Computed values

At the DFT (PBEsol) level, a (101̄0)-oriented surface of VSe [P6₃/mmc, #194] (12.7 Å thick layer) shows a surface energy of 0.81 J/m².
At the WC level, a (110)-oriented surface of CsCl-type TaW (11.5 Å thick layer) (remark: doubtful: it includes the strain energy of another functional's geometry) shows a surface energy of 3.11 J/m².
According to DFT (PBE), a (112̄0)-oriented surface of layered LiTiO₂ (8.6 Å thick layer) (remark: doubtful: it includes the strain energy of another functional's geometry) has a surface energy of 1.52 J/m².
At the PET-OMAD-S (machine-learned potential) level, a (001)-oriented surface of AuGa [Pnma, #62] (6.5 Å thick layer) shows a surface energy of 0.90 J/m².
According to MACE-MPA-0 (machine-learned potential), a (100)-oriented surface of Nb₂As₃P [C2/m, #12] (4.6 Å thick layer) has a surface energy of 0.94 J/m².
According to DFT (PBEsol), a (112̄0)-oriented surface of TlAlPAs [P3m1, #156] (8.2 Å thick layer) has a surface energy of 0.54 J/m².
At the DFT (PBE) level, a (010)-oriented surface of Zr₃CN₂ [Immm, #71] (9.3 Å thick layer) shows a surface energy of 1.41 J/m².
According to CHGNet 0.3.0 (machine-learned potential), the (001) surface of C54 TiSi2 [Fddd] (10.6 Å film) has a surface energy of 0.97 J/m².
At the DFT (LDA) level, a (112̄0)-oriented surface of NiAs-type CrTe (8.1 Å thick layer) (remark: doubtful: it includes the strain energy of another functional's geometry) shows a surface energy of 0.82 J/m².
According to vdW-DF2, a (101̄0)-oriented surface of CoPd [P3̄m1, #164] (9.1 Å thick layer) (remark: doubtful: it includes the strain energy of another functional's geometry) has a surface energy of 1.10 J/m².
At the DFT (PBEsol) level, a (112̄0)-oriented surface of ZrTaC₂ [R3̄m, #166] (8.0 Å thick layer) shows a surface energy of 3.51 J/m².
At the DFT (LDA) level, the (11-20) surface of Li4AuCuSb2 [R3m] (6.8 Å film) (remark: doubtful: it includes the strain energy of another functional's geometry) shows a surface energy of 0.77 J/m².
At the DFT (LDA) level, a (110)-oriented surface of FeCoNi₂B₂ [Fmm2, #42] (3.6 Å thick layer) (remark: doubtful: it includes the strain energy of another functional's geometry) shows a surface energy of 3.21 J/m².
According to DFT (LDA), a (100)-oriented surface of TiNiSi [P4/nmm, #129] (5.4 Å thick layer) (remark: doubtful: it includes the strain energy of another functional's geometry) has a surface energy of 2.90 J/m².
At the vdW-DF-cx level, a (100)-oriented surface of NiIrSi₂ [Pmn2₁, #31] (5.2 Å thick layer) (remark: doubtful: it includes the strain energy of another functional's geometry) shows a surface energy of 2.36 J/m².
According to MACE-MPA-0 (machine-learned potential), a (101̄1)-oriented surface of NiCu₄ [R3̄m, #166] (6.5 Å thick layer) has a surface energy of 1.64 J/m².
According to DFT (r2SCAN), a (100)-oriented surface of Ga₃Al₂Sb₅ [Imm2, #44] (8.7 Å thick layer) has a surface energy of 0.60 J/m².
At the DFT (PBEsol) level, a (112̄0)-oriented surface of AlGaN₂ [P3m1, #156] (4.7 Å thick layer) shows a surface energy of 2.22 J/m².
At the DFT (r2SCAN) level, a (001)-oriented surface of FeB-type YNi (10.8 Å thick layer) (remark: doubtful: it includes the strain energy of another functional's geometry) shows a surface energy of 1.37 J/m².
At the PET-OMAD-S (machine-learned potential) level, a (010)-oriented surface of B33 HfNi [Cmcm, #63] (9.7 Å thick layer) shows a surface energy of 1.61 J/m².
According to DFT (PBEsol), the (100) surface of ZrTiO4 [Pmn21] (3.9 Å film) has a surface energy of 0.44 J/m².
According to PET-OMat-S (machine-learned potential), the (101) surface of Zr2Fe [I4/mcm] (6.3 Å film) has a surface energy of 1.64 J/m².
At the PBE+D3 level, a (0001)-oriented surface of beta-Sn₃N₄ (8.6 Å thick layer) shows a surface energy of 1.58 J/m².
At the SevenNet-l3i5 (machine-learned potential) level, the (110) surface of MnAu2 [I4/mmm] (11.8 Å film) shows a surface energy of 0.76 J/m².
According to PBE+D3(BJ)-ATM, a (110)-oriented surface of rock salt KCl [Fm3̄m, #225] (6.8 Å thick layer) has a surface energy of 0.37 J/m². In the lab, KCl (Fm-3m) shows a mean surface energy of 0.11 J/m² (298 K).
At the DFT (PBE) level, a (100)-oriented surface of K₄OI₂ [I4/mmm, #139] (8.0 Å thick layer) shows a surface energy of 0.18 J/m².
At the DFT (PBE) level, a (100)-oriented surface of LiYAlSi₂ [Imm2, #44] (6.0 Å thick layer) shows a surface energy of 1.05 J/m².
At the DFT (PBE) level, a (010)-oriented surface of MgLa₆In [Cm, #8] (7.5 Å thick layer) shows a surface energy of 0.79 J/m².
At the DFT (PBEsol) level, a (112̄0)-oriented surface of RhAl₃ [P6̄m2, #187] (5.8 Å thick layer) shows a surface energy of 1.55 J/m².
At the DFT (PBE) level, a (111)-oriented surface of L12 CuNi₃ (8.1 Å thick layer) (remark: doubtful: it includes the strain energy of another functional's geometry) shows a surface energy of 1.75 J/m².
At the revPBE level, the (100) surface of Ag3Sn [Pmmn] (9.6 Å film) (remark: doubtful: it includes the strain energy of another functional's geometry) shows a surface energy of 0.34 J/m².
At the PET-OMat-S (machine-learned potential) level, a (101̄0)-oriented surface of Fe₂Ni [P3̄m1, #164] (14.0 Å thick layer) shows a surface energy of 2.24 J/m².